Computed values

compound & symmetry & case & method & remark & result \\
\hline
Pb4MgSe3S2 & P1 & - & TASK & - & theoretical band gap 1.97 eV \\
Zr4N5 & C2/m & neutral V_N (6-fold site), 27-atom simulation cell & DFT (r2SCAN) & - & density of states within about 0.4 eV of the Fermi level 0.270 states/eV per atom \\
YbCoO3 & Pnma & (100) surface, 10.8 Å film & hybrid DFT (HSE06) & 4f levels left out & ionization potential 6.89 eV \\
Rh2In9 & P21/c & Co_Rh, site fraction 1/8 & DFT (r2SCAN) & - & substitution energy 1.73 eV \\
BaAu3Tl3 & Pmmn & - & HISS & - & theoretical band gap 0.00 eV \\
PtAg & R-3m & - & DFT (PBEsol) & - & density of states within about 0.2 eV of the Fermi level 0.692 states/eV per atom; mean Fermi velocity 5.168 10⁵ m/s \\
AgAuO2 & P21/m & - & rev-vdW-DF2 & - & volume 14.5 Å³/atom \\
Au3Sb2 (010) surface & Ibam & slab thickness = 11.3 Å & DFT (r2SCAN) & - & work function 4.83 eV \\
Fe2Pd8Ag (100) surface & C2/m & slab thickness = 6.6 Å & HSE12 & doubtful: the result may have an error that comes from the set-up or the analysis & largest spin moment on one atom 3.878 μB \\
Au2InBi & P-6m2 & - & hybrid DFT (HSE06) & doubtful & energy of mixing from AuBi and AuIn in the P63/mmc structure 4.618 meV/atom \\
LaCoPO & P4/nmm & (100) surface, 7.8 Å film & vdW-DF-C09 & - & density of states within about 0.2 eV of the Fermi level 0.364 states/eV per atom; largest spin moment on one atom 0.001 μB \\
Sc8C3Se3O & R-3m & neutral Sc_i, 30-atom cell, μ_i = μ_i(pure element) & DFT (LDA) & doubtful: it includes the strain energy of another functional's geometry & formation energy 1.67 eV \\